| Compound | Symmetry | Functional | Remark | Mean atomic volume [Å^3/atom] |
|---|---|---|---|---|
| TaNb5O15 | P1 | SevenNet-0+D3(BJ) (machine-learned potential) | - | 13.2 |
| CdZnS2 | R3m | PBEsol | - | 21.9 |
| La2Ni2In | P4/mbm | PBEsol | - | 21.5 |
| Mg2TiGeO6 | R3 | SevenNet-l3i5+D3(BJ) (machine-learned potential) | - | 10.1 |
| Pb2SSe | R-3m | PBEsol | - | 26.9 |
| Fe3Co | Pmma | EAM (force field) | - | 11.6 |
| Ti4PdPt3Sn3Si | R3m | rSCAN | - | 18.9 |
| TiAgAl2 | P4/mmm | r2SCAN+D3(BJ)-ATM | - | 15.9 |
| In2GaP2As | Imm2 | PET-OMAD-S (machine-learned potential) | - | 24.4 |
| Au3Bi3In2Sn | P3m1 | PBE | - | 27.4 |
| CsRb3Se6 | Cm | MACE-MPA-0 (machine-learned potential) | doubtful: it relaxed to a cell whose proportions differ from the given one's by over 8% | 37.4 |
| ZrTi2N3 | P-3m1 | SevenNet-0 (machine-learned potential) | - | 10.5 |